Crystal; Case; Method; Remark; Result
hydroxylated α-cristobalite SiO2(101) with 4.9 single silanols per nm²; "etch step (*O)SiF3 + HF(g) + HF(g) → *OH + HF(g) + SiF4(g) (HF breaking the last Si-O back bond, with a second HF as the proton's relay; once the site has reacted with 2 HF), 1.63 nm² supercell"; r2SCAN+rVV10; not checked against measurements; "joint adsorption energy of both molecules prior to reaction, with negative values for bound states -1.36 eV; net reaction energy including product desorption, relative to the separated reactants -0.11 eV; minimum ΔE_rxn over the sites sampled (separated reactants → separated products) -0.20 eV; energy of the adsorbed products relative to the separated reactants, before desorption -1.06 eV; E_des,total (both gaseous products) 0.95 eV"
β-Si3N4(0001) with 6.0 × 10¹⁴ NH2/cm² and 6.0 × 10¹⁴ NH/cm²; etch step (*N)2(*NH)SiCl + HCl(g) + H2O(g) → (*N)(*NH)SiCl2 + *NH + H2O(g) (HCl breaking the Si-N back bond (to *N), with H2O as the proton's relay), cell area 1.50 nm²; RPBE//r2SCAN+rVV10; "not checked against measurements; a proton is already shared or passed in the adsorbed state"; simultaneous adsorption energy of both reactant molecules (below zero when bound) -0.98 eV
H/Ge(110) at a coverage of one H on every top-layer Ge atom; "etch step (*Ge)(*GeH)GeF2 + HF(g) + HF(g) → (*GeH)GeF3 + *GeH + HF(g) (HF breaking the Ge-Ge back bond, with a second HF as the proton's relay; once the site has reacted with 1 HF), cell area 1.36 nm²"; HSE06-D3(BJ)//r2SCAN+rVV10 with a ωB97M-V cluster correction; not checked against measurements; "simultaneous adsorption energy of both reactant molecules (below zero when bound) -0.74 eV; energy of the separated products relative to the separated reactants -0.58 eV; reaction energy ΔE_r (free reactants to adsorbed products, desorption excluded) -0.89 eV; energy required to desorb the volatile reaction product 0.31 eV"
slab of GaN(0001) passivated with OH on ¾ of its uppermost Ga atoms and H2O on the remaining ¼; etch step *Ga + *OH + HCl(g) + H2O(g) → *Ga-Cl + H2O(g) + H2O(g) (HCl turning OH into H2O, with H2O as the proton's relay), 1.05 nm² supercell; HSE06-D3(BJ)//r2SCAN+rVV10; "not checked against measurements; the polar slab has an unscreened field; the surface is metastable, as it has a lower form"; "joint adsorption energy of both molecules prior to reaction, with negative values for bound states -1.07 eV; net reaction energy including product desorption, relative to the separated reactants -0.69 eV; minimum ΔE_rxn over the sites sampled (separated reactants → separated products) -0.72 eV; energy of the adsorbed products relative to the separated reactants, before desorption -1.00 eV; E_des,total (both gaseous products) 0.31 eV"
TiN(111), with a full layer of NH in the places of the next N; "reaction N-TiCl3* + NH3 + NH3 → N-TiCl2(NH2)* + NH3·HCl (co-reactant's ligand exchange; following N-H* + TiCl4 → N-TiCl3* + HCl; the grafted Ti is bonded to one N and two NH of the surface), 0.93 nm² supercell"; RPBE//r2SCAN+rVV10; not checked against measurements; "energy of co-adsorbing both molecules ahead of reaction (negative when bound) -0.50 eV; E(adsorbed products) − E(separated reactants), before desorption 0.18 eV"
OH-terminated Si(111) (one OH per top-layer Si); etch step (*Si)3Si(OH) + H2O(g) + H2O(g) → (*Si)2Si(OH)2 + *SiH + H2O(g) (H2O breaking the Si-Si back bond, with a second H2O as the proton's relay), cell area 1.15 nm²; HSE06-D3(BJ)//r2SCAN+rVV10; not checked against measurements; "simultaneous adsorption energy of both reactant molecules (below zero when bound) -1.64 eV; energy of the separated products relative to the separated reactants -0.14 eV; net energy change from separated reactants to separated products at the best site located -0.33 eV; reaction energy ΔE_r (free reactants to adsorbed products, desorption excluded) -0.91 eV"
amorphous Ta2O5 surface with a coverage of 4.7 OH/nm²; etch step *Ta + *OH + HF(g) + NH3(g) → *Ta-F + H2O(g) + NH3(g) (HF turning OH into H2O, with NH3 as the proton's relay), at a site with one Ta that starts bonded to O at 1.88, O at 1.89, O at 1.90, O at 1.91 and O at 2.05 Å, 1.27 nm² cell; r2SCAN+rVV10; "not checked against measurements; one patch of a glass that a learned potential made; the surface is metastable, as it has a lower form"; "simultaneous adsorption energy of both reactant molecules (below zero when bound) -1.64 eV; energy of the separated products relative to the separated reactants -0.41 eV; net energy change from separated reactants to separated products at the best site located -0.57 eV; reaction energy ΔE_r (free reactants to adsorbed products, desorption excluded) -2.05 eV"
GaAs(100) 2×2 reconstruction with one H per surface As dimer; etch step *Ga + *AsH + HF(g) + H2O(g) → *Ga-F + *AsH-H + H2O(g) (HF splitting its H-F bond over Ga and AsH, with H2O as the proton's relay), 1.28 nm² supercell; RPBE//r2SCAN+rVV10; not checked against measurements; "joint adsorption energy of both molecules prior to reaction, with negative values for bound states -0.35 eV; net reaction energy including product desorption, relative to the separated reactants -0.09 eV; energy of the adsorbed products relative to the separated reactants, before desorption 0.31 eV; energy of the desorbed gaseous product relative to its adsorbed state -0.40 eV"
fluorinated monoclinic ZrO2(001), with 7.5 bridging F per nm²; etch step *ZrF2 + *O + HF(g) + H2O(g) → *ZrF2-F + *O-H + H2O(g) (HF splitting its H-F bond over ZrF2 and O, with H2O as the proton's relay), cell area 1.07 nm²; r2SCAN+rVV10; not checked against measurements; "simultaneous adsorption energy of both reactant molecules (below zero when bound) -1.99 eV; energy of the separated products relative to the separated reactants -1.53 eV; reaction energy ΔE_r (free reactants to adsorbed products, desorption excluded) -2.20 eV; energy required to desorb the volatile reaction product 0.68 eV"